Simulation summary

formula & symmetry & case & theory & remark & result \\
\hline
the reaction MoF6* + B* → MoF5* + BF* on Mo(110) & - & - & harmonic transition-state theory on optB88-vdW//rev-vdW-DF2 & the same calculation in rev-vdW-DF2 missed its lab check on barriers; an adsorbed state has a lower form, perhaps behind a barrier; further bonds break past the saddle & log10 of the forward rate constant in s⁻¹ (200 °C, per site at unit coverages) 4.1; log10 of the forward rate constant in s⁻¹ (300 °C, per site at unit coverages) 5.7; log10 of the forward rate constant in s⁻¹ (400 °C, per site at unit coverages) 6.9 \\
monoclinic zirconia & P21/c, #14 & diffusion of Zr-site Ge via Zr vacancies, path: the lowest for long-range travel along one line, charge -4 & r2SCAN meta-GGA & a rival form or path lies close; not checked against measurements & migration volume (positive if pressure raises the barrier) -3.6 Å³; slope of the migration barrier with tensile biaxial strain in the (001) plane 232 meV/%; slope of the migration barrier with tensile strain under uniaxial stress along [100] 120 meV/% \\
gaseous Si(iBu)F3 & - & name: trifluoro(isobutyl)silane & B2GP-PLYP-D3(BJ)//ωB97X-D3(BJ) & not checked against measurements; the ion is at best metastable & anion vertical detachment energy 1.65 eV \\
clean Co(0001) & - & C atom (bonded to 2 H, C and S) of intact adsorbed EtSH, coverage = 1.19/nm2 & PBEsol ΔSCF on r2SCAN+rVV10 geometries & its lab check passed, but had no case like this; at best metastable, as a reacted form is lower & core-level C 1s binding energy (from the Fermi level, calibrated to one measured line) 285.09 eV \\
Au & Fm-3m & jump of one host Au atom into a neighboring Au vacancy, 2.92 Å jump with fractional vector 0, 0.5, 0.5 & LAK + a wind-force scattering model & the same calculation in r2SCAN missed its lab check & electron-wind coefficient K, the wind's effective charge times the resistivity (negative if pushed along the electron flow) (current along the jump) -93 μΩ cm \\
gas-phase reaction FeCpH(CO)2 → FeCp(CO)2 + H & - & - & a collision-limit estimate on ωB97M-V//PBE0-D3(BJ) & not checked against measurements; unsure, as CCSD(T) disagrees & log10 of an upper bound on the high-pressure rate constant in s⁻¹ (200 °C) -11.4; log10 of an upper bound on the high-pressure rate constant in s⁻¹ (300 °C) -6.4; log10 of an upper bound on the high-pressure rate constant in s⁻¹ (400 °C) -2.9 \\
gas-phase dissociative electron attachment e⁻ + SiF2(OSiMe3) → SiF2 + OSiMe3⁻ & - & - & PBE0-D3(BJ)//ωB97X-D3(BJ) & not checked against measurements & thermochemical threshold energy at 0 K 0.99 eV \\
the reaction CH2CCH* + O* → CHCCH* + OH* on W(110) & - & - & rev-vdW-DF2 & this method missed its lab check & activation barrier from the separately adsorbed reactants 1.80 eV \\
ReOBr⁺ → ReBr⁺ + O (gas phase) & - & - & ωB97M-V//ωB97X-D3(BJ) & not checked against measurements; includes a large, rough spin-orbit shift & dissociation energy at 0 K 5.41 eV \\
titanium (Ti) & P63/mmc, #194 & O_i diffusion, along the axis of easiest diffusion, little anisotropy & r2SCAN+rVV10 + harmonic transition-state theory on rescaled r2SCAN geometries and vibrations & the same calculation in r2SCAN missed its lab check on diffusivities & log10 of the diffusivity in m²/s (100 °C) -37.1; log10 of the diffusivity in m²/s (400 °C) -23.3; log10 of the diffusivity in m²/s (800 °C) -16.9; activation energy of diffusion (Arrhenius slope at 400 °C) 2.30 eV; log10 of the diffusion prefactor D0 in m²/s (400 °C) -6.1 \\
aluminum (Al) & Fm-3m, #225 & constant hydrostatic P = 8 GPa, tension ∥ [111], other σij relaxed, σ and ε referenced to the state under P alone & DFT (PBEsol) & past the first instability in r2SCAN & true tensile stress (at 35% tensile strain) 19.7 GPa; true tensile stress (at 37.5% tensile strain) 19.7 GPa; true tensile stress (at 40% tensile strain) 19.7 GPa; true tensile stress (at 42.5% tensile strain) 19.6 GPa; true tensile stress (at 45% tensile strain) 19.4 GPa; true tensile stress (at 47.5% tensile strain) 19.2 GPa \\
amorphous In-Ga-Zn-O (In:Ga:Zn = 1:3:2) & - & H atom (neighbours Zn at 1.69 Å (which has 3 O), Zn at 2.06 Å (4 O); nearest O at 2.79 and 2.85 Å) at interstitial H (charge -1; as H on metal; nearest metals Zn at 1.7 Å, Zn at 2.1 Å, Ga at 2.5 Å, In at 3.2 Å and Zn at 3.4 Å) & LAK on r2SCAN geometries & such values missed their lab check, which had only other elements; a learned potential made the glass; usually not the lowest form at this charge & quadrupole coupling C_Q of ²H 0.050 MHz; field-gradient asymmetry η 0.16 \\
the reaction SiBr3N(CH3)2* → N(CH3)2* + SiBr3* on Si-terminated hexagonal MoSi2(10-11) & - & - & rev-vdW-DF2 & a lower path, on which other bonds change too, may exist & N-Si distance in the transition state (breaking bond) 2.69 Å; magnitude of the transition state's imaginary frequency (rigid slab) 57 cm-1; net Bader charge on the adsorbate in the transition state -0.82 e; zero-point correction to the forward barrier -0.05 eV \\
gaseous CoI(CO) & - & name: carbonyliodocobalt & ωB97M-V without VV10//ωB97X-D3(BJ) & not checked against measurements & mean static electronic polarizability 12.4 Å³ \\
hydrogen interstitial defect in a-In-Zn-O, In/Zn = 2/1 & - & mean across sites, EF at CBM, reservoir ½H2 & r2SCAN meta-GGA & a learned potential made the glass; not checked against measurements; some of its traps are shallow in r2SCAN, and may ionise in a larger cell & formation energy (charge -1) 0.94 eV; formation energy (charge -1, counting only the hydride at -1) 1.50 eV \\
non-crystalline Ga2O3 & - & O atom (bonded to 4 Ga; to 3 Ga without the defect; 2.31 Å from the defect) at an O vacancy holding one H (charge +1; as H on metal; the missing O was bonded to 3 Ga; nearest metals Ga at 1.8 Å, Ga at 2.0 Å, Ga at 2.3 Å, Ga at 3.1 Å and Ga at 3.2 Å) & HSE06 on r2SCAN geometries & such values missed their lab check; a learned potential made the glass & quadrupole coupling C_Q of ¹⁷O 3.44 MHz \\
SnHI⁺ → SnI⁺ + H (gas phase) & - & - & ωB97M-V//ωB97X-D3(BJ) & not checked against measurements & dissociation energy at 0 K 0.80 eV \\
B- and P-doped silica glass with B:P:Si = 3:2:14 (simulated as Si28B6P4O75) & - & reaction Si-O + NH3 → Si-NH2 + H-O of one molecule with one Si-O bond, for one reaction site picked to give a low-energy transition state, where O joining 1 P and 1 Si at 151° is displaced from Si bonded to 4 O, breaking a 1.63 Å bond & r2SCAN on r2SCAN+rVV10 geometries & barely checked against measurements; the glass is a bond-switching model; probably about 0.2 eV too low, to judge by coupled cluster on molecules & transition-state energy (relative to the free gas and the empty glass) 0.33 eV; activation barrier (from the molecule's lowest state beside the bond) 0.64 eV \\
Ru(0001) with one fcc-bound H atom per top-layer Ru atom & - & F atom (bonded to 3 Ru of the surface) of reacted XeF2 (split into Xe (with no bond to the surface), F (on Ru) and HF (with H from the slab, with no bond to the surface)), coverage = 0.99/nm2 & r2SCAN on r2SCAN+rVV10 geometries & other products may be lower & Bader charge of F (ground state) -0.64 e; Bader charge of F (with the core hole, counting its charge) -0.05 e; adsorbate's gain of Bader electrons with the core hole (which overstates the charge transfer) 0.42 \\
Zr_ad on free-standing ML 2H-WS2 & - & - & r2SCAN+rVV10 with spin–orbit coupling & such values missed their lab check & transition level above valence band (+2/+1) -0.13 eV; transition level below conduction band (+2/+1) 1.84 eV; transition level relative to the vacuum level (+2/+1) -5.85 eV \\
amorphous In-Zn oxide (In:Zn = 1:5) & - & O atom (bonded to 4 Zn; to 1 In and 3 Zn without the defect; 3.79 Å from the defect) at an O vacancy (charge 0; the missing O was bonded to 3 In and 2 Zn; nearest metals In at 1.5 Å, Zn at 2.2 Å, Zn at 2.3 Å, In at 2.6 Å and In at 2.6 Å) & r2SCAN meta-GGA & such values missed their lab check; a learned potential made the glass & quadrupole coupling C_Q of ¹⁷O 1.82 MHz; field-gradient asymmetry η 0.72 \\
gas-phase reaction PMe3 → PMe2 + Me & - & - & CCSD(T)//PBE0-D3(BJ) & - & bond dissociation enthalpy at 298 K 305.5 kJ/mol \\
t-HfO2 (P42/nmc) with 3.12% N on the anion sites and 1.56% compensating O vacancies (per O site) & - & lattice-matched to the (111) plane of the polar phase at -2% biaxial strain, in its own lowest-energy orientation, Hf32O61N2 supercell & r2SCAN+rVV10 & the tetragonal cell is distorted, and is tetragonal only on average & density 10.516 g/cm³; effective polar phonon frequency 241 cm-1 \\
amorphous MoO3 with 4.1 OH per nm² (a model of molybdenum's native oxide) & - & reaction O-H* + RuO4 → O* and (RuO4·H)*, 1.46 nm² cell & ωB97M-V//r2SCAN+rVV10 & r2SCAN+rVV10 missed its lab check on barriers; a lower path may exist; one patch of a glass that a learned potential made & activation barrier (from the adsorbed state) 1.25 eV; transition-state energy (relative to the separated reactants) 0.72 eV \\
reduced-density amorphous InGaZnO4 (ρ = 4.75 g cm⁻³) & - & Zn atom (bonded to 4 O; 3.31 Å from the defect) at interstitial H (charge -1; as H on metal; nearest metals Ga at 1.6 Å, In at 2.3 Å, Zn at 2.7 Å, Ga at 3.0 Å and Ga at 3.0 Å) & HSE06 on r2SCAN geometries & such values missed their lab check; a learned potential made the glass; usually not the lowest form at this charge; includes a lasting rearrangement of the glass; the sign means little, as η is near 1 & quadrupole coupling C_Q of ⁶⁷Zn -13.6 MHz \\
Mg substituting for Si at the (011) twin boundary in C54 TiSi2 & - & one solute atom per 1.13 nm², with a the shortest axis and c the longest & RPBE & not checked against measurements; the fracture surfaces are metastable & Rice-Wang change in the work of separation per solute atom (negative if embrittling) (solute at its most stable site on either fracture surface) -1.35 eV \\
isolated system of one neutral magnesium atom and one neutral ruthenium atom & - & Φ = V/VC, with VC the bare-nucleus Coulomb repulsion, lowest electronic state found & scalar-relativistic r2SCAN & not checked against measurements & screening function (1.8 Å apart) 0.000493; screening function (2 Å apart) 6.06e-05; screening function (2.2 Å apart) -0.000139; screening function (2.4 Å apart) -0.000293 \\
a shorted capacitor of wurtzite AlN (0001) between Mo(110) electrodes & - & 12 cation planes thick, bcc Mo strained to fit the film, abrupt single-domain model & r2SCAN+rVV10 & the same calculation in HSE06 missed its lab check & electron barrier (interface that the polarization points away from) 2.28 eV; electron barrier (interface that the polarization points toward) 2.93 eV; hole barrier (interface that the polarization points away from) 2.66 eV; hole barrier (interface that the polarization points toward) 2.01 eV \\
a-Ga-Zn-O (cation ratio Ga:Zn = 1:5) & - & O atom (bonded to 1 Ga and 3 Zn at 1.86 to 2.38 Å), quenched sample no. 2, free of defects & r2SCAN with semicore states & such values missed their lab check; a learned potential made the glass & quadrupole coupling C_Q of ¹⁷O 4.29 MHz \\
tantalum nitride (TaN) & P-6m2, #187 & F bound to the Ta vacancy, fluorine with 2 Ta and 4 N in its coordination shell & r2SCAN meta-GGA & - & Bader charge of F -0.71 e; Bader volume of F 8.6 Å³ \\
gaseous CrO2(OH) & - & name: hydroxodioxochromium & binary-encounter-Bethe (BEB) theory on Hartree-Fock orbitals with an ωB97M-V threshold & not checked against measurements; its ionization threshold is unsure; Hartree-Fock's electronic state may differ from DFT's & total electron-impact ionization cross section at 12 eV 0.0359 Å²; total electron-impact ionization cross section at 15 eV 0.273 Å²; total electron-impact ionization cross section at 20 eV 1.30 Å²; total electron-impact ionization cross section at 30 eV 3.39 Å²; total electron-impact ionization cross section at 50 eV 5.56 Å²; total electron-impact ionization cross section at 70 eV 6.43 Å² \\
iridium (Ir) & Fm-3m, #225 & pure shear stress on the (110) plane in the [1-10] direction & r2SCAN meta-GGA & not checked against measurements; approximate; only a few wavevectors were tested & true stress at the first instability (by a soft phonon) 23.6 GPa; engineering shear strain at the first instability 13.4 % \\